DFT results

Crystal & Symmetry & Case & Method & Result \\
\hline
Ta3Cr & #71 & - & HISS & electronic DOS in a window of about ±0.2 eV centered on the Fermi energy 0.624 states/eV per atom; ⟨vF⟩ 5.181 10⁵ m/s \\
SrCaO2 & #123 & 3 + 3 superlattice & DFT-PBEsol & formation enthalpy -2.9 eV/atom \\